Computed values

Ag2HfS3 (C2/c) / r²SCAN / density 6.82 g cm⁻³ / energy above the lowest-energy combination of other phases 90 meV per atom / cohesive energy E_c 4.37 eV atom⁻¹
rhombohedral Mn3SiC (R-3m) / r²SCAN / density 5.63 g cm⁻³ / energy above the lowest-energy combination of other phases 147 meV per atom / cohesive energy E_c 4.48 eV atom⁻¹ / N(E_F) 0.74 per eV per atom
hexagonal NaLi2 (P6/mmm) / GGA-PBE / density 0.79 g cm⁻³ / cohesive energy E_c 1.37 eV atom⁻¹ / N(E_F) 0.44 per eV per atom
orthorhombic dicobalt arsenide (Co2As) (Amm2) / r²SCAN / density 8.81 g cm⁻³ / energy above the lowest-energy combination of other phases 139 meV per atom / cohesive energy E_c 4.11 eV atom⁻¹ / N(E_F) 0.60 per eV per atom [measured: Co2As (phase not stated): density = 8.28 g/cm³]
CaZn9O10 (Cm) / r²SCAN / density 5.34 g cm⁻³ / cohesive energy E_c 3.96 eV atom⁻¹
hexagonal BaGaGe (P-6m2) / r2SCAN+rVV10 / density 5.68 g cm⁻³ / energy above the lowest-energy combination of other phases 8 meV per atom / cohesive energy E_c 3.76 eV atom⁻¹ / N(E_F) 0.41 per eV per atom
tetragonal Mg5Ir2Pt (P4/nmm) / r²SCAN / density 8.90 g cm⁻³ / cohesive energy E_c 4.04 eV atom⁻¹ / N(E_F) 0.263 per eV per atom
cubic ThMnNi4 (F-43m) / r²SCAN / density 10.15 g cm⁻³ / energy above the lowest-energy combination of other phases 34 meV per atom / cohesive energy E_c 4.96 eV atom⁻¹ / N(E_F) 0.37 per eV per atom